First-principles data

gas-phase ion-pair formation e⁻ + GaMe(Me-amd) → GaMe⁺ + Me-amd⁻ + e⁻, Me-amd: N,N'-dimethylacetamidinato / PBE0-D3(BJ)//ωB97X-D3(BJ) (remark: not checked against measurements) / 0 K thermochemical limit for the reaction: 8.43 eV
gas-phase electron-impact dissociative ionization SeOBr2 + e⁻ → Br⁺ + SeOBr + 2e⁻ / CCSD(T)//ωB97X-D3(BJ) (remark: not checked against measurements) / 0 K thermochemical limit for the reaction: 13.34 eV
the gas-phase ion-pair formation e⁻ + Zn(SiCl3)Cl → Zn(SiCl3)⁺ + Cl⁻ + e⁻ / ωB97M-V//ωB97X-D3(BJ) (remark: not checked against measurements) / 0 K thermochemical limit for the reaction: 8.14 eV
gas-phase dissociative ionization e⁻ + SiHMe → SiH + CH3⁺ + 2 e⁻ / B2GP-PLYP-D3(BJ)//ωB97X-D3(BJ) (remark: not checked against measurements) / 0 K thermochemical limit for the reaction: 12.81 eV